Simulation summary

Compound	Symmetry	Functional	Remark	ω$_{max}$(Γ) [cm-1]
Ta5WMo4	P4/mmm	EAM (force field)	without LO-TO splitting	219